Task: estimate the HSE06@PBE result for Pb1 S2 Zn1 (space group Pmmn, #59).
Answer: calculated band gap 0.98 eV

Task: estimate the GW (G0W0@PBEsol) result for cubic sodium tantalate.
Answer: calculated band gap 3.70 eV
In experiments on NaTaO3 (perovskite), the band gap is 4.0 eV (undoped photocatalyst).

Q: What does DFT-PBEsol give for ordered Ga₀.₅Al₀.₅As (space group R3m, #160) ((0001) biaxial strain, ε = -1.6%)?
A: The calculated band gap is 1.04 eV.

Task: estimate the DFT-PBEsol result for O3 Pb1 Ru1 (space group Pm3̄m, #221) (pressure: 2.5 GPa).
Answer: calculated band gap 0.00 eV

Q: What does DFT-PBEsol give for O6 Pb2 Sc1 Ta1 (space group Amm2, #38) (+1% strain applied along the [001] axis)?
A: The calculated band gap is 2.78 eV.

Task: estimate the GW (G0W0@PBE) result for Ca1 N2 Rb1 Sc1 (space group P4̄m2, #115).
Answer: calculated band gap 1.81 eV

Q: What does HSEsol give for ordered Ge₀.₉Si₀.₁ (space group R3m, #160) (remark: doubtful: the step to a band edge, which was taken from another method's bands, may not hold here)?
A: The calculated band gap is 0.78 eV.

Q: What does DFT-PBEsol give for In4BP5 (space group Cm)?
A: The calculated band gap is 0.27 eV.